1. polar Pca2_1 HfO2(111) slab between the (0001) faces of two ruthenium electrodes shorted together, 6 cation planes thick, hcp Ru strained to fit the film, abrupt single-domain model, polarization counted from cubic fluorite, with 1 O added for each outermost cation at its top interface, polarized away from the top interface: PBEsol on r2SCAN+rVV10 geometries (remark: not checked against measurements) out-of-plane electric field E_z inside the film (negative if antiparallel to P) -3.7 MV/cm
2. Pt(111)/wz-AlN(0001)/Pt(111) heterostructure under short-circuit conditions, 8 cation planes thick, fcc Pt strained to fit the film, abrupt single-domain model, with 1/3 N removed and 1/3 O added for each outermost cation at its top interface, polarized away from the top interface: RPBE on r2SCAN+rVV10 geometries (remark: not checked against measurements; an electrode reconstructed) out-of-plane electric field E_z inside the film (negative if antiparallel to P) 0.6 MV/cm
3. slab of Pca2_1 Hf0.5Zr0.5O2(111) in contact on both sides with the (111) surface of short-circuited iridium electrodes, 6 cation planes thick, ordered alloy, fcc Ir strained to fit the film, abrupt single-domain model, polarization counted from cubic fluorite, with 1/2 O removed and 1/2 N added for each outermost cation at its top interface, polarized away from the top interface: PBEsol on r2SCAN+rVV10 geometries (remark: not checked against measurements) out-of-plane electric field E_z inside the film (negative if antiparallel to P) 1.8 MV/cm
4. polar Pca2_1 Hf0.5Zr0.5O2(001) slab between the (110) faces of two silver electrodes shorted together, 8 cation planes in the ordered alloy film, lattice mismatch taken up by straining the fcc silver, sharp-interface monodomain model, polarization relative to the cubic fluorite parent: RPBE on r2SCAN+rVV10 geometries (remark: not checked against measurements; the electrode is strained by up to 6.8%; an electrode reconstructed) out-of-plane electric field E_z inside the film (negative if antiparallel to P) -2.7 MV/cm
5. Mo(110)/wz-Al0.67Sc0.33N(0001)/Mo(110) heterostructure under short-circuit conditions, 8 cation planes thick, ordered alloy with zigzag chains of the rarer cation, bcc Mo strained to fit the film, abrupt single-domain model, with Nb in place of the metal of the electrode's first plane at its top interface, polarized toward the top interface: r2SCAN+rVV10 (remark: not checked against measurements) out-of-plane electric field E_z inside the film (negative if antiparallel to P) 1.8 MV/cm
6. a shorted capacitor of polar (Pca21) Hf0.5Zr0.5O2 (001) between RuAl(110) electrodes, 8 cation planes thick, ordered alloy, CsCl-type RuAl strained to fit the film, abrupt single-domain model, polarization counted from cubic fluorite, with 1/2 O removed and 1/2 F added for each outermost cation at its top interface, polarized toward the top interface: PBEsol on r2SCAN+rVV10 geometries (remark: not checked against measurements) out-of-plane electric field E_z inside the film (negative if antiparallel to P) 3.0 MV/cm
7. metal-ferroelectric-metal stack of (001)-oriented P4mm BaTiO3 and Pd(001) electrodes at zero bias, N = 17 cation planes, TiO2-ended film, epitaxially strained fcc Pd electrodes, abrupt interfaces, one polar domain: PBEsol in Quantum ESPRESSO on r2SCAN+rVV10 geometries (remark: not checked against measurements; carriers spilled into the film in r2SCAN+rVV10, so barriers and fields reflect a pinned band edge, not the interface) out-of-plane electric field E_z inside the film (negative if antiparallel to P) -1.8 MV/cm
8. metal-ferroelectric-metal stack of (001)-oriented P4mm BaTiO3 and Al(001) electrodes at zero bias, 17 cation planes thick, ending in BaO, fcc Al strained to fit the film, started as one domain, polarity named as it started: r2SCAN+rVV10 (remark: not checked against measurements; the film split into two opposed domains, so its polarization and field are only means; an electrode reconstructed; sensitive to spin; carriers spilled into the film in r2SCAN+rVV10, so barriers and fields reflect a pinned band edge, not the interface; rough, as the potential in the film isn't linear) out-of-plane electric field E_z inside the film (negative if antiparallel to P) 0.0 MV/cm
9. a shorted capacitor of polar (Pca21) HfO2 (001) between Ti-ended TiN(111) electrodes, 8 cation planes thick, rock-salt TiN strained to fit the film, abrupt single-domain model, polarization counted from cubic fluorite, with 1 O added for each outermost cation at its top interface, polarized away from the top interface: PBEsol on r2SCAN+rVV10 geometries (remark: not checked against measurements) out-of-plane electric field E_z inside the film (negative if antiparallel to P) -1.3 MV/cm
10. a shorted capacitor of polar (Pca21) Hf0.5Zr0.5O2 (001) between O-ended IrO2(100) electrodes, 8 cation planes thick, ordered alloy, rutile IrO2 strained to fit the film, abrupt single-domain model, polarization counted from cubic fluorite, with 1/2 O added for each outermost cation at its top interface, polarized toward the top interface: PBEsol on r2SCAN+rVV10 geometries (remark: not checked against measurements; an electrode reconstructed) out-of-plane electric field E_z inside the film (negative if antiparallel to P) 3.9 MV/cm
11. zero-bias junction of FE Hf0.5Zr0.5O2(001) (Pca2_1) with Ta-terminated TaN(111) on both sides, ordered-alloy film of 8 cation layers, rocksalt TaN strained to the film lattice, monodomain with sharp interfaces, P relative to cubic fluorite, 1/2 F added per outermost cation at the top interface, P directed toward the top electrode: RPBE on r2SCAN+rVV10 geometries (remark: not checked against measurements; an electrode reconstructed) out-of-plane electric field E_z inside the film (negative if antiparallel to P) -0.8 MV/cm
12. metal-ferroelectric-metal stack of (001)-oriented P4mm PbZr0.5Ti0.5O3 and Pd(001) electrodes at zero bias, 17 cation planes (monodomain), PbO termination, ordered alloy, fcc palladium electrodes strained to the film: PBEsol on r2SCAN+rVV10 geometries (remark: not checked against measurements; an interface reacted) out-of-plane electric field E_z inside the film (negative if antiparallel to P) 0.6 MV/cm